- MgScZr2C (P4/mmm, no. 123): r2SCAN meta-GGA density of states N(E) averaged over approximately EF ± 0.4 eV 0.582 states/eV per atom
- Co3CuAl (P2/m, no. 10): DFT (PBEsol) density of states N(E) averaged over approximately EF ± 0.4 eV 1.093 states/eV per atom, spin polarization near EF -49.58 %, highest spin moment of any atom 1.588 μ_B, alloy formation enthalpy from the R-3m parent compounds Cu4Al and Co4Al 56.06 meV atom⁻¹
- Sr2IrPdO6 (P-1, no. 2), point defect Va_Sr^{×}, supercell size: 30 atoms: DFT (PBEsol) (remark: doubtful) density of states N(E) averaged over approximately EF ± 0.4 eV 0.490 states/eV per atom, spin polarization near EF -4.80 %, net magnetic moment of the simulation cell (spin only) 2.138 μ_B, highest spin moment of any atom 0.803 μ_B
- Y2Rh5As2 (P4/mmm, no. 123): vdW-DF-C09 density of states N(E) averaged over approximately EF ± 0.4 eV 0.559 states/eV per atom